Simulation summary

Formula, Symmetry, Case, Method, Remark, Result
alpha-Al₂O₃, #167, "substitutional Ge on the Al site (GeAl), charge -2, spin 1/2, about C3 symmetry, nucleus: O with 4 Al at 1.87 to 1.99 Å, 2.86 Å from the atom with the most spin, mean of 3 alike", DD-PBE0 on HSE06 geometries, this charge is never the stable one, ¹⁷O A_iso -55.0 MHz; ¹⁷O anisotropic hfi parameter (A∥ − a)/2 -5.49 MHz; quadrupolar coupling constant χ of oxygen-17 2.46 MHz; ∫(ρ↑ − ρ↓) dV over the atom's Voronoi cell 0.052 electrons
α-quartz SiO₂, -, "C-Ge pair (CO–GeSi), charge -1, spin 1/2, about C1 symmetry, nucleus: O with 1 Si at 1.60 Å and 1 Ge at 1.78 Å, 2.93 Å from the atom with the most spin", r2SCAN on HSE06 geometries, in a test radical the isotropic part was over 25% off the all-electron value, ¹⁷O A_iso -3.12 MHz; ¹⁷O anisotropic hfi parameter (A∥ − a)/2 -2.72 MHz
β-Ga2O3, C2/m, "Cu on Ga's site, charge -1, spin 1/2, on the Ga site with 6 O at a mean 2.00 Å, about C1 symmetry, nucleus: O with 2 Ga at 1.82 Å and 1 Cu at 1.95 Å, 1.95 Å from the atom with the most spin", r2SCAN on HSE06 geometries, in a test radical the isotropic part was over 25% off the all-electron value, ¹⁷O A_iso -66.2 MHz; ¹⁷O anisotropic hfi parameter (A∥ − a)/2 -10.3 MHz
wurtzite ZnO, -, "vacant Zn site (VZn), charge 0, spin 1, about Cs symmetry, nucleus: O with 3 Zn at 1.89 to 1.90 Å, 3.52 Å from the atom with the most spin", r2SCAN on HSE06 geometries, in a test radical the isotropic part was over 25% off the all-electron value, ¹⁷O A_iso -4.83 MHz; ¹⁷O anisotropic hfi parameter (A∥ − a)/2 -4.04 MHz
monoclinic HfO₂, -, "vacant O site (VO), charge +1, spin 1/2, on the O site with 3 Hf at a mean 2.08 Å, about C1 symmetry, nucleus: O with 4 Hf at 2.11 to 2.31 Å, 4.41 Å from the atom with the most spin", DD-PBE0 on HSE06 geometries, -, ¹⁷O A_iso -12.9 MHz; ¹⁷O anisotropic hfi parameter (A∥ − a)/2 -4.35 MHz; quadrupolar coupling constant χ of oxygen-17 -0.73 MHz; ∫(ρ↑ − ρ↓) dV over the atom's Voronoi cell 0.067 electrons
zircon-type HfSiO₄, -, "substitutional N on the O site (NO), charge +2, spin 1/2, about C1 symmetry, nucleus: O with 1 Si at 1.60 Å and 2 Hf at 2.14 to 2.33 Å, 2.48 Å from the atom with the most spin", DD-PBE0 on HSE06 geometries, "a lower, rearranged state exists", ¹⁷O A_iso -7.42 MHz; ¹⁷O anisotropic hfi parameter (A∥ − a)/2 -8.94 MHz; quadrupolar coupling constant χ of oxygen-17 -2.97 MHz; ∫(ρ↑ − ρ↓) dV over the atom's Voronoi cell 0.049 electrons
monoclinic ZrO₂, #14, "substitutional Ge on the Zr site (GeZr), charge -1, spin 1/2, about C1 symmetry, nucleus: O with 1 Ge at 1.84 Å and 2 Zr at 2.07 to 2.17 Å, 1.84 Å from the atom with the most spin", PBEsol on HSE06 geometries, this charge is never the stable one, ¹⁷O A_iso -42.8 MHz; ¹⁷O anisotropic hfi parameter (A∥ − a)/2 -12.7 MHz; quadrupolar coupling constant χ of oxygen-17 -3.60 MHz; ∫(ρ↑ − ρ↓) dV over the atom's Voronoi cell 0.078 electrons
alpha-quartz GeO2, P3121, "vacancy of O next to interstitial H, charge 0, spin 1/2, about C1 symmetry, nucleus: O with 1 H at 0.98 Å and 2 Ge at 1.80 to 2.17 Å, 3.75 Å from the atom with the most spin", PBEsol on HSE06 geometries, this charge is never the stable one, ¹⁷O A_iso -41.1 MHz; ¹⁷O anisotropic hfi parameter (A∥ − a)/2 -2.66 MHz; quadrupolar coupling constant χ of oxygen-17 7.96 MHz; ∫(ρ↑ − ρ↓) dV over the atom's Voronoi cell 0.021 electrons
C, #227, "O at a substitutional site (OC), charge -1, spin 1/2, about Cs symmetry, nucleus: O with 2 C at 1.39 Å, part of the defect, 2.03 Å from the atom with the most spin", HSE06, -, ¹⁷O A_iso -35.0 MHz; ¹⁷O anisotropic hfi parameter (A∥ − a)/2 -14.5 MHz; quadrupolar coupling constant χ of oxygen-17 -12.6 MHz; quadrupole asymmetry parameter 0.64; ∫(ρ↑ − ρ↓) dV over the atom's Voronoi cell 0.097 electrons; s-orbital spin population in the atom's PAW sphere 0.005 electrons
ordered Hf₀.₅Zr₀.₅O₂, #7, "substitutional La on the Zr site (LaZr), polar orthorhombic phase, Hf and Zr in alternate (001) planes, charge +2, spin 3/2, about C1 symmetry, nucleus: O with 2 Hf at 2.09 to 2.32 Å, 1 Zr at 2.26 Å and 1 O at 2.29 Å, 2.81 Å from the atom with the most spin", HSE06, "a lower, rearranged state exists; the ground state is unsure; the defect's images may have set the spin's place", ¹⁷O A_iso -16.7 MHz; ¹⁷O anisotropic hfi parameter (A∥ − a)/2 -30.2 MHz; quadrupolar coupling constant χ of oxygen-17 -9.52 MHz; quadrupole asymmetry parameter 0.18; ∫(ρ↑ − ρ↓) dV over the atom's Voronoi cell 0.573 electrons; s-orbital spin population in the atom's PAW sphere 0.010 electrons
cubic Y₂O₃, #206, "O self-interstitial (Oᵢ), charge -1, spin 1/2, about C1 symmetry, nucleus: O with 4 Y at 2.26 to 2.46 Å and 1 O at 2.29 Å, part of the defect and with the most spin", DD-PBE0 on HSE06 geometries, this charge is never the stable one, ¹⁷O A_iso -46.1 MHz; ¹⁷O anisotropic hfi parameter (A∥ − a)/2 -105 MHz; quadrupolar coupling constant χ of oxygen-17 -12.9 MHz; ∫(ρ↑ − ρ↓) dV over the atom's Voronoi cell 0.679 electrons
anatase TiO₂, -, "substitutional N on the O site (NO), charge 0, spin 1/2, about C2v symmetry, nucleus: O with 3 Ti at 1.92 to 2.00 Å, 4.07 Å from the atom with the most spin", DD-PBE0 on HSE06 geometries, this charge is never the stable one, ¹⁷O A_iso 1.38 MHz; ¹⁷O anisotropic hfi parameter (A∥ − a)/2 -0.08 MHz; quadrupolar coupling constant χ of oxygen-17 -1.22 MHz; ∫(ρ↑ − ρ↓) dV over the atom's Voronoi cell -0.002 electrons
bixbyite In₂O₃, -, "interstitial N (Nᵢ), charge 0, spin 1/2, about C1 symmetry, nucleus: O with 4 In at 2.14 to 2.25 Å, 2.78 Å from the atom with the most spin", DD-PBE0 on HSE06 geometries, -, ¹⁷O A_iso -6.71 MHz; ¹⁷O anisotropic hfi parameter (A∥ − a)/2 -3.46 MHz; quadrupolar coupling constant χ of oxygen-17 2.20 MHz; ∫(ρ↑ − ρ↓) dV over the atom's Voronoi cell 0.018 electrons
InGaZnO₄, #10, "Si-O pair (Si_{Ga}–Oᵢ), Ga and Zn ordered in rows, charge 0, spin 1/2, about C1 symmetry, nucleus: O with 2 Ga at 1.82 to 2.11 Å and 2 Zn at 1.98 to 2.00 Å, 2.53 Å from the atom with the most spin", PBEsol on HSE06 geometries, this charge is never the stable one, ¹⁷O A_iso -13.7 MHz; ¹⁷O anisotropic hfi parameter (A∥ − a)/2 -4.11 MHz; quadrupolar coupling constant χ of oxygen-17 -2.10 MHz; ∫(ρ↑ − ρ↓) dV over the atom's Voronoi cell 0.025 electrons
diamond cubic Si, -, "In-O pair (In_{Si}–Oᵢ), charge 0, spin 1/2, about Cs symmetry, nucleus: O with 2 Si at 1.62 to 1.64 Å, part of the defect, 1.62 Å from the atom with the most spin", r2SCAN on HSE06 geometries, in a test radical the isotropic part was over 25% off the all-electron value, ¹⁷O A_iso -39.1 MHz; ¹⁷O anisotropic hfi parameter (A∥ − a)/2 -6.70 MHz
rutile SnO₂, -, "substitutional Si on the Sn site (SiSn), charge +1, spin 1/2, about C2v symmetry, nucleus: O with 1 Si at 1.82 Å and 2 Sn at 2.12 to 2.14 Å, 2.64 Å from the atom with the most spin, mean of 4 alike", DD-PBE0 on HSE06 geometries, -, ¹⁷O A_iso -2.70 MHz; ¹⁷O anisotropic hfi parameter (A∥ − a)/2 -4.90 MHz; quadrupolar coupling constant χ of oxygen-17 6.15 MHz; ∫(ρ↑ − ρ↓) dV over the atom's Voronoi cell 0.025 electrons